PBE predicts that a 2D slab of CrAlBr6 has a CBM depth below vacuum of 4.79 eV.
LDA predicts that B3 magnesia (remark: doubtful: it includes the strain energy of another functional's geometry) has a ΔE relative to the B1 phase of 178.0 meV atom⁻¹.